Simulation summary

- BH3* dissociating to BH2* + H* on Ru(10-15) at 2.4 Me-amd/nm², 1.69 nm² cell, Me-amd: N,N'-dimethylacetamidinate: optB88-vdW//rev-vdW-DF2 (remark: the same calculation in rev-vdW-DF2 missed its lab check on clean surfaces' barriers; the clean surface's cell may differ in width) energy of the transition state less that on the clean surface, both relative to the gas 0.22 eV